{"formula": "hexagonal La2O3", "sg": "P-3m1", "case": "Sr at the La position (SrLa)", "xc": "r2SCAN meta-GGA", "distance from the Sr atom to its nearest neighbour, O (charge +1) [Å]": 2.36, "displacement of the Sr atom from the lattice site (charge +1) [Å]": 0.29, "distance from the Sr atom to its nearest neighbour, O (charge -1) [Å]": 2.43, "displacement of the Sr atom from the lattice site (charge -1) [Å]": 0.01}
{"formula": "Al(C2H5)3(ads) → Al(C2H5)2(ads) + C2H5(ads) on θ-CuAl2(001) (Al termination, acetylacetonate precoverage 1.1 nm⁻²)", "case": "1.83 nm² cell, acac: acetylacetonate", "xc": "optB88-vdW//rev-vdW-DF2", "remark": "the same calculation in rev-vdW-DF2 missed its lab check on clean surfaces' barriers", "energy of the transition state relative to the gas-phase reactant [eV]": -1.30}